r²SCAN predicts that ScZrRuPt (F-43m) (+2% biaxial strain in the (001) plane, other dimensions held) has a mean density of states in a window of roughly ±0.2 eV centred on E_F of 0.697 states/eV per atom, an average Fermi velocity of 4.570 10⁵ m/s, an energy relative to the unstrained structure of 14.07 meV/atom and a mean in-plane stress (negative in compression) of 6.138 GPa. PBEsol gives hexagonal AuZn4Zr (#191) (+1.6% biaxial strain in (11-20), no Poisson relaxation) a mean density of states in a window of roughly ±0.2 eV centred on E_F of 0.412 states/eV per atom, an energy relative to the unstrained structure of 6.815 meV/atom and a mean in-plane stress (negative in compression) of 4.146 GPa.